DFT results

perite (BiClO$_{2}$Pb), (110) facet, film thickness 10.2 Å by OFR2 → electron affinity 2.9 eV